Simulation summary

crystal	space group	method	remark	ΔE_f [eV atom⁻¹]
CrO5P	No. 85	r2SCAN meta-GGA	doubtful: it includes the strain energy of another functional's geometry	-2.07